Calculated properties

According to DFT (r2SCAN), Y2CoRuZn in Imm2 has a magnetic moment per atom of 0.00 μB/atom. According to r2SCAN+rVV10, C12H12AgN3O5 in P-1 has an electron effective mass m* (in-plane) of 12 m₀, an n-type DOS effective mass of 5.5 m₀, a N_C (300 K) of 3.3e+20 per cm³, an energy of the next conduction band above the lowest one of 0.11 eV, a hole DOS mass m_dh of 16 m₀ and an effective density of states for holes at T = 300 K of 1.6e+21 per cm³. At the DFT (r2SCAN) level, Hf3NbZn8 in R3m shows an E_f of -0.27 eV per atom. At the r2SCAN shifted to the HSE06 gap level, SrAuF6 in C2/m shows a refractive index at 589 nm in a direction 16° from the a axis of 1.78, a n_b(589 nm) of 1.94 and a principal index of refraction at λ = 589 nm with vibration direction 35° from c of 2.39.